DFT results

Sc3Hf2AlRh6 [Immm] by DFT (r2SCAN) (remark: doubtful: the cell and its end members may not have kept one structure) => mixing enthalpy with respect to Fm$\bar{3}$m ScHfRh$_2$ and Fm$\bar{3}$m ScAlRh$_2$ 16.85 meV/atom